Calculated properties

Within r²SCAN, an O atom (bonded to 2 In, 1 Ga and 1 Zn; 3.42 Å from the defect) at an O vacancy holding one H (charge +1; as H on metal; the missing O was bonded to 2 In and 2 Zn; nearest metals Zn at 1.8 Å, In at 2.2 Å, Zn at 2.6 Å, In at 3.1 Å and Ga at 3.1 Å) in non-crystalline In–Ga–Zn oxide with [In]:[Ga]:[Zn] = 3:1:1 (remark: not checked against measurements; a learned potential made the glass; without the cell's charged background, about 0.2 eV higher per unit of positive charge; with the core hole its sign may differ) is found to have an initial-state O 1s binding-energy shift (relative to its element's mean in the defect-free film) of 0.27 eV and an initial-state O 1s binding-energy shift (relative to the same atom without the defect) of 0.07 eV.
the aqueous-phase reaction of H2O with Si(SiH₃)₂(OH)-SiH₃ (Si cluster model) that breaks the Si-Si bond (no further explicit waters, etchant at 1 mol/L, direct path with no adduct) was studied in PBE0-D3(BJ)/SMD//B3LYP-D4 (remark: this method missed its lab check), where its Gibbs energy barrier at 25 °C (largest rise from the reactants or any minimum reached first) equals 149.6 kJ/mol and its log10 of the Eyring rate per bond in s⁻¹ (25 °C, in pure water) equals -13.4.